Computed values

crystal; case; method; remark; result
silicon-rich amorphous SiN:H containing 13 at.% hydrogen (modeled as Si52N56H16); reaction Si-H + HBr → Si-Br + H2 of one molecule with one Si-H bond, attack at Si bearing 2 H and 2 N, leaving H attached to 1 Si, one 1.49 Å bond chosen as representative; PBE0-D3(BJ) on r2SCAN+rVV10 geometries; "barely checked against measurements; the glass is a bond-switching model; probably about 0.2 eV too low, to judge by coupled cluster on molecules"; "transition-state energy (relative to the free gas and the empty glass) 1.12 eV; activation barrier (from the molecule's lowest state beside the bond) 0.31 eV"
bare (111)-oriented Rh; "band of the symmetric Rh-O stretch of O bonded to C and three Rh (mixed with the skeletal bend at Rh bonded to O and 9 Rh; one mode per cell) at the reacting site before the step OMe* + H* → MeOH (earlier: MeOH dissociates at a bond to H), cell area 1.0 nm²"; DFT (PBEsol); -; mean length of the stretching bonds 2.125 Å